Formula & Symmetry & Case & Functional & Remark & Result \\
\hline
reaction cyclo[C(CH3)(Si)CHCHCHCH]* → (MeCp)* + Si* on Si-terminated HfSi(210) (axes b < c < a) & - & - & RPBE//rev-vdW-DF2 & the barrier may be too low, as DFT didn't follow the whole path & activation barrier from the adsorbed reactant 0.16 eV \\
amorphous In-Ga-Zn oxide (In:Ga:Zn = 3:1:2) & - & In atom (with a share of the trapped electrons; neighbours O at 2.28, 2.30, 2.30 and 2.45 Å; nearest metal Zn at 3.21 Å; 1.8 Å from the defect) at an O vacancy with one H 2.1 Å away (charge -1; as H on metal; the missing O was bonded to 3 In; the metals nearest to the vacant site are In at 1.8 Å, In at 2.1 Å, In at 2.5 Å, In at 3.7 Å and In at 3.7 Å) & DFT-r2SCAN & such values missed their lab check, which had only other elements; a learned potential made the glass; the structure isn't a minimum in HSE06; it may ionize in a larger cell; metals trap two of the electrons, and in HSE06 such forms are almost never as stable as charge +1 & quadrupole coupling C_Q of ¹¹⁵In -201 MHz; field-gradient asymmetry η 0.81 \\
interstitial H in amorphous In-Ga-Zn oxide (In:Ga:Zn = 4:1:1) & - & - & HISS & a learned potential made the glass; not checked against measurements; some of its traps are shallow in r2SCAN, and may ionise in a larger cell & standard deviation over sites of the transition level (+1/-1) 0.22 eV; standard deviation over sites of the transition level (+1/-1, after any downhill hop at each charge) 0.22 eV \\
β-Ga$_{2}$O$_{3}$ & C2/m, No. 12 & Ir substitutional on Ga, charge +1, spin 1/2, on the Ga site with 6 O at a mean 2.00 Å, about Cs symmetry, nucleus: Ga with 6 O at 1.91 to 2.14 Å, 3.13 Å from the atom with the most spin, mean of 2 alike & DD-PBE0 on HSE06 geometries & the isotropic part lacks core polarization & isotropic ⁶⁹Ga hyperfine coupling a 21.4 MHz; axial ⁶⁹Ga hyperfine coupling b (A∥ = a + 2b) 1.23 MHz \\
amorphous In-Ga-Zn-O (In:Ga:Zn = 2:1:1) & - & Zn atom (bonded to 4 O; 3.88 Å from the defect) at an O vacancy holding one H (charge -1; as H on metal; the missing O was bonded to 1 In, 2 Ga and 1 Zn; nearest metals Ga at 1.6 Å, Ga at 1.6 Å, Zn at 2.1 Å, In at 2.1 Å and In at 3.7 Å) & HSE06 on r2SCAN geometries & such values missed their lab check; a learned potential made the glass; it may ionize in a larger cell; metals trap two of the electrons, and in HSE06 such forms are almost never as stable as charge +1 & quadrupole coupling C_Q of ⁶⁷Zn -21.0 MHz \\
MoC & P$\bar{6}$m2, No. 187 & vacancy-assisted Au migration, on the C sublattice, in a pair with one C vacancy & DFT-r2SCAN & this method missed its lab check; an upper bound & activation energy of diffusion at a fixed vacancy concentration 2.39 eV \\
HfZrO$_{4}$ & Pc, No. 7 & W substitutional on Hf adjacent to a Hf-site vacancy, polar orthorhombic phase, Hf and Zr in alternate (001) planes, charge -3, spin 1/2, about C1 symmetry, nucleus: Zr with 7 O at 2.03 to 2.26 Å, 3.42 Å from the atom with the most spin & DFT-HSE06 & not checked against measurements; the sign means little, as η is near 1 & quadrupole coupling eQVzz/h of ⁹¹Zr -22.6 MHz; field-gradient asymmetry η 0.98 \\
polar orthorhombic Hf$_{0.5}$Zr$_{0.5}$O$_{2}$ (space group Pca2_1) with 12.5% of the cations replaced by Gd and 6.25% of the anions replaced by F & - & fully relaxed, single Hf$_{14}$Zr$_{14}$Gd$_{4}$O$_{60}$F$_{4}$ SQS & r2SCAN+rVV10 & - & mean Bader charge of Gd 2.22 e; mean Bader charge of Hf 2.73 e; mean Bader charge of Zr 2.69 e; mean Bader charge of O -1.36 e; mean Bader charge of F -0.82 e \\